Simulation summary

## TiNbMo2 (Imm2, #44)
DFT-PBEsol results
ΔHf: -0.13 eV per atom

## Fe3Co3PdPt2Ni3 (Pm, #6)
DFT-PBEsol results
ΔHf: -0.03 eV per atom

## HfVSi4 (Amm2, #38)
DFT (LDA) results
remark: doubtful: it includes the strain energy of another functional's geometry
ΔHf: -0.47 eV per atom

## Nb4CN3 (Pm-3m, #221)
DFT-r2SCAN results
ΔHf: -1.01 eV per atom

## BeZn3S3Se (R3m)
DFT-PBEsol results
ΔHf: -0.80 eV per atom

## Ni3Cl5Br (Cm)
vdW-DF2 results
remark: doubtful: it includes the strain energy of another functional's geometry
ΔHf: -0.86 eV per atom

## Fe2P-type Pt2Ge
DFT-PBEsol results
remark: doubtful: it includes the strain energy of another functional's geometry
ΔHf: -0.37 eV per atom

## FeB-type titanium monosilicide
AM05 results
remark: doubtful: it includes the strain energy of another functional's geometry
ΔHf: -0.88 eV per atom
experiment: formation enthalpy -39.2 kcal/mol (orthorhombic)